AgCuSn (space group P6̄m2) | PBEsol | elastic stiffness c44: -8.29 GPa
ordered Sn₀.₁₂₅Si₀.₈₇₅ (space group P4̄m2) | HSE06 | computed band gap: 0.86 eV
GaAlNAs (space group P3m1) | HSE06 | computed band gap: 0.00 eV
Sc2RuPd (space group P4/mmm) | MACE-MPA-0 (machine-learned potential) | Voigt–Reuss–Hill shear modulus: 55.55 GPa | Hill Young's modulus EH: 145.6 GPa | elastic stiffness c11: 226.0 GPa | elastic stiffness c12: 76.46 GPa | elastic stiffness c13: 86.46 GPa | elastic stiffness c33: 200.9 GPa
ordered Cd₀.₅Zn₀.₅SnO₃ (space group R3) | PBEsol | computed band gap: 1.23 eV
AuInTe₄ (space group C2/m), +1.5% biaxial strain in the (001) plane | HSE06 (remark: without LO-TO splitting) | ω_max(Γ): 186 cm-1
LaYGa2 (space group P4/mmm) | PBEsol | elastic stiffness c13: 52.86 GPa | elastic stiffness c33: 93.51 GPa | elastic stiffness c44: 50.06 GPa | Drude plasma energy ħω_p averaged over directions: 3.745 eV | Drude ħω_p (ab-plane component): 4.034 eV | ωp ∥ c: 3.086 eV
ordered Ga₀.₂Al₀.₈Sb (space group I4̄m2) | HSE06 | computed band gap: 1.51 eV; vs measured: Ga0.2Al0.8Sb (alloy, F-43m): band gap = 1.49 eV (300 K, cast ingot, p-type 8.6e17 to 2.8e18 cm-3, optical)